Computed values

BaAg₂O₂ (I4₁/amd, tetragonal), (1 0 0) facet, terminated by half a layer of Ag over BaAgO₂
functional: r2SCAN meta-GGA
surface energy: 0.6 J/m2

ZrPtZn₅ (P4/mmm, tetragonal), (1 0 0) facet, terminated by half a layer of Zn over ZrPtZn₂
functional: r2SCAN meta-GGA
surface energy: 1.5 J/m2

Sr₃GaN₃ (P6₃/m, hexagonal), (0001) facet, terminated by Sr₃GaN₃ over Sr₃GaN₃
functional: r2SCAN meta-GGA
surface energy: 0.6 J/m2

Ba₄Sn₃O₁₀ (I4/mmm, tetragonal), (1 0 5) facet, terminated by half a layer of Ba₂O over O
functional: r2SCAN meta-GGA
surface energy: 1.6 J/m2

NbRhSi (Pnma, orthorhombic), (0 0 1) facet, terminated by Rh over Si
functional: r2SCAN meta-GGA
surface energy: 2.8 J/m2

PdSn₃ (Cmce, orthorhombic), (0 0 1) facet, terminated by half a layer of Pd over 3 Sn
functional: r2SCAN meta-GGA
surface energy: 0.7 J/m2

Fe₄Ga (I4/m, tetragonal), (1 2 1) facet, terminated by Fe₄Ga over Fe₄Ga
functional: r2SCAN meta-GGA
surface energy: 2.0 J/m2

MgSiP₂ (magnesium silicon phosphide) (Pna2₁, orthorhombic), (0 1 0) facet, terminated by P over MgSi
functional: r2SCAN meta-GGA
surface energy: 0.8 J/m2

VB3 (R-3m), (10-14) surface, ending in B over V, B and B
functional: r2SCAN meta-GGA
surface energy: 2.8 J/m2

Zr₂Pd₂GaBi (I-42d, tetragonal), (1 0 1) facet, terminated by half a layer of Pd over ZrBi, Pd and ZrGa
functional: r2SCAN meta-GGA
surface energy: 1.5 J/m2

BiSnBS4 (P21), (100) surface, ending in half a plane of S over B
functional: r²SCAN+rVV10
surface energy: 0.3 J/m2

HgCd2S3 (Cc), (010) surface, ending in HgCdS2 over Cd2S2
functional: r²SCAN+rVV10
surface energy: 0.5 J/m2

Zn₂InTaN₄ (Pmn2₁, orthorhombic), (1 1 0) facet, terminated by In over N
functional: r2SCAN meta-GGA
surface energy: 1.2 J/m2

BaCoOS (Cmcm), (100) surface, ending in BaCoOS over BaCoOS
functional: r2SCAN meta-GGA
surface energy: 0.8 J/m2

C8H8DyNO9 (P-1), (100) surface, ending in H (out of HO) over H, H, O (out of HO) and CH
functional: r²SCAN+rVV10
surface energy: 0.2 J/m2

BaBi₂O₄ (C2/m, monoclinic), (0 0 1) facet, terminated by O over BaBi
functional: r²SCAN+rVV10
surface energy: 0.3 J/m2

Ag₂SiS₃ (P2₁/c, monoclinic), (1 0 0) facet, terminated by Ag over S
functional: r2SCAN meta-GGA
surface energy: 0.3 J/m2

Ba₂YCu₂CoO₇ (Pmmm, orthorhombic), (0 1 1) facet, terminated by half a layer of O over CuO
functional: r2SCAN meta-GGA
surface energy: 1.0 J/m2

Rh₅Ge₃ (Pbam, orthorhombic), (0 1 0) facet, terminated by half a layer of RhGe over Rh
functional: r2SCAN meta-GGA
surface energy: 1.7 J/m2

SrCoZn2Ga (P4/mmm), (100) surface, ending in half a plane of SrZn over CoZnGa
functional: r2SCAN meta-GGA
surface energy: 1.1 J/m2

HoNiO₃ (holmium nickelate) (Pnma, orthorhombic), (1 0 0) facet, terminated by 2 O over Ho
functional: r2SCAN meta-GGA
surface energy: 1.6 J/m2

Zr₃C₂S (P6₃/mmc, hexagonal), (10-10) facet, terminated by 0.5 S (out of ZrS) over Zr (out of ZrC), C (out of ZrC), ZrS₀.₅ (out of ZrS) and ZrC
functional: r2SCAN meta-GGA
surface energy: 2.0 J/m2

Ru₂O₅ (C2/c, monoclinic), (1 0 0) facet, terminated by O over Ru
functional: r2SCAN meta-GGA
surface energy: 1.3 J/m2

Ba3RuO7 (P4/mbm), (100) surface, ending in Ba over O
functional: r2SCAN meta-GGA
surface energy: 0.4 J/m2

AgVOF₄ (P2₁/c, monoclinic), (1 0 0) facet, terminated by F (out of VF) over 2 F, V (out of VF) and AgO
functional: r2SCAN meta-GGA
surface energy: 0.3 J/m2

Ga₂SnSe₄ (Cccm, orthorhombic), (0 1 1) facet, terminated by 2 Se over Ga
functional: r²SCAN+rVV10
surface energy: 0.3 J/m2

Bi₂Si₂O₇ (C2/m, monoclinic), (0 1 0) facet, terminated by Bi over 2 O
functional: r2SCAN meta-GGA
surface energy: 0.5 J/m2

Ba6Ga5O (R-3c), (10-11) surface, ending in half a plane of O over Ga
functional: r2SCAN meta-GGA
surface energy: 0.6 J/m2

HgSnSe (Cmme, orthorhombic), (0 1 0) facet, terminated by half a layer of Hg over SnSe
functional: r²SCAN+rVV10
surface energy: 0.4 J/m2

CaBiS2F (P4/nmm), (001) surface, ending in S over Bi
functional: r²SCAN+rVV10
surface energy: 0.3 J/m2

ZrRh (Cmcm, orthorhombic), (0 1 0) facet, terminated by Rh over Zr
functional: r2SCAN meta-GGA
surface energy: 1.7 J/m2

Ca₂CrSbO₆ (P2₁/c, monoclinic), (1 0 -1) facet, terminated by 2 O over O
functional: r²SCAN+U
surface energy: 1.6 J/m2